Calculated properties

Compound & Space group & System & Functional & Computed electronic band gap [eV] & observed \\
\hline
BaSrTi2O6 & P4/mmm & -1.5% biaxial strain in the (110) plane & GLLB-SC & 3.79 & Ba0.5Sr0.5TiO3 (alloy, Pm-3m): optical gap = 3.05 eV (film, spin-coated at 5500 rpm on Si, annealed at 850 C, Tauc plot from reflectance) \\
sodium lanthanum titanate & Amm2 & +1.8% shear deformation between [010] and [001] & DFT-PBE & 2.18 & - \\
AlScN2 & P-3m1 & - & revTPSS & 0.28 & - \\
Li4Au2SnPb & R3m & - & WC & 0.00 & - \\